DFT (PBEsol) predicts that a neutral molybdenum-on-arsenic antisite (MoAs) (next to 2 Hf and 4 Mo) in HfMoAs₂ (space group Imm2) (periodic cell with 36 atoms) has a mean outward shift of the defect site's first shell of neighbours of 0.027 Å and a largest shift of a host atom of 0.211 Å.

DFT (PBEsol) gives a (100)-oriented surface of TaNbO₅ (space group Pmn2₁) (9.6 Å thick film) an ionization energy of 6.21 eV.

In experiments on In2O3 (Ia-3), the ionisation energy is 8.15 eV. PBEsol+D3(BJ) gives a (0001)-oriented surface of corundum-type indium(III) oxide (space group R-3c) (9.6 Å thick film) an ionization energy of 7.08 eV.

HSE06@PBE predicts that a (001)-oriented surface of SnGeO₄ (space group P2₁/c) (10.2 Å thick film) has a computed smallest direct gap of 2.625 eV.

HSE06+D3(BJ) predicts that a neutral magnesium monovacancy (VMg) (site 2 of 2) in Mg₂CdZn₃O₆ (space group R3) (periodic cell with 24 atoms) has a computed widest gap near the Fermi level of 1.594 eV, a computed gap between filled and empty levels of 0.056 eV, a net spin moment of the cell of 2 μB and a largest spin moment on one atom of 0.407 μB.

SevenNet-0 (machine-learned potential) predicts that a neutral selenium monovacancy (VSe) in ZrSeTe (space group P-6m2) (pure-element reservoirs, 24-atom supercell) (remark: doubtful: it includes the strain energy of another functional's geometry) has a formation energy of 2.16 eV.

DFT (PBEsol) predicts that a (100)-oriented surface of ZrCuSn₂ (space group P4/nmm) (4.1 Å thick film) has a density of states within about 0.2 eV of the Fermi level of 0.467 states/eV per atom.

r2SCAN meta-GGA gives tellurium replacing antimony (TeSb) (site 2 of 2) in Ga₂AsSb (space group R3m) (1 out of 8) a lattice constant a of 4.192 Å, a lattice constant c of 41.16 Å, a mean distance from the doped site to its 4 nearest neighbours of 2.720 Å and a change in volume per atom of 1.261 %.

RPBE predicts that a neutral molybdenum monovacancy (VMo) in a sheet of molybdenum disulphide (periodic cell with 36 atoms) has an ionization energy of 5.58 eV.

DFT (PBEsol) predicts that a neutral chromium monovacancy (VCr) (site 3 of 3) in ZnCr₂O₂Se₂ (space group Cm) (periodic cell with 28 atoms) has a largest shift of a host atom of 0.502 Å.

DFT (PBEsol) gives a (001)-oriented surface of Cd₂P₃Cl (space group C2/c) (11.3 Å thick film) an electron affinity of 4.98 eV.

HSE06 hybrid DFT predicts that phosphorus replacing carbon (PC) in 3C-silicon carbide (space group F-43m) (1 out of 16) (remark: doubtful) has a net spin moment of the cell of 0.250 μB and a largest spin moment on one atom of 0.005 μB.

revTPSS predicts that bismuth replacing rhenium (BiRe) in MoReS₂Te₂ (space group Imm2) (1 out of 4) (remark: doubtful: it includes the strain energy of another functional's geometry) has a substitution energy of 2.31 eV.

r2SCAN meta-GGA predicts that the (100) surface of ThBiSe (space group P4/nmm) (10.8 Å film) has a mean distance to the nearest neighbour of 3.043 Å, a distance between the film's outermost nuclei of 9.811 Å and a shortest distance between two atoms of 2.881 Å.

DFT (PBEsol) predicts that niobium replacing hafnium (NbHf) (site 1 of 2) in Hf₂ZrTiO₈ (space group Pm) (1 out of 4) (remark: doubtful) has a net spin moment of the cell of 1 μB and a largest spin moment on one atom of 0.342 μB.

DFT (PBEsol) predicts that a (11-20)-oriented surface of PbSnSSe (space group R3m) (6.4 Å thick film) has a computed smallest direct gap of 0.712 eV.